Calculated properties

formula  system  theory  remark  lower limit of log10 of the uptake rate on Cu(111) over that on bare Al2O3 (150 °C)  lower limit of log10 of the uptake rate on Cu(111) over that on bare Al2O3 (250 °C)  lower limit of log10 of the uptake rate on Cu(111) over that on bare Al2O3 (350 °C)  upper limit of log10 of the uptake rate on Cu(111) over that on bare Al2O3 (150 °C)  upper limit of log10 of the uptake rate on Cu(111) over that on bare Al2O3 (250 °C)  upper limit of log10 of the uptake rate on Cu(111) over that on bare Al2O3 (350 °C)
bare Cu(111) versus bare amorphous Al2O3  initial uptake of methoxo(methyl)bis(methylcyclopentadienyl)hafnium with no inhibitor, precursor pressure of 10 Pa  transition-state theory on r2SCAN+rVV10 (no better than guessing on published processes)  this method missed its lab check on sticking probabilities; first steps on ideal surfaces, not a film's selectivity; one patch of a glass that a learned potential made; the limits are for a further step that takes 1 s or no time; this approach missed its lab check on selectivity; uptake on Cu(111) may be too high; uptake on bare Al2O3 may be too high  -5.3  -5.9  -6.1  -0.1  -0.9  -1.9